vdW-DF3-opt1 gives BiGe2Sr in P4/mmm, #123 a lowest optical phonon at the zone centre (negative if imaginary) of -83.70 cm⁻¹.